First-principles data

r2SCAN run on low-density non-crystalline InGaZnO4 (mass density 5.24 g/cm³), 11 non-hydroxyl O atoms (those within 4 Å of the defect) at interstitial H (charge +1; as a hydroxyl; nearest metals Zn at 2.5 Å, In at 2.7 Å, Ga at 3.2 Å, Ga at 3.4 Å and Zn at 3.5 Å) (remark: not checked against measurements; a learned potential made the glass; without the cell's charged background, about 0.2 eV higher per unit of positive charge) finished: mean initial-state ΔE_B(O 1s) relative to the same atoms with no defect = 0.14 eV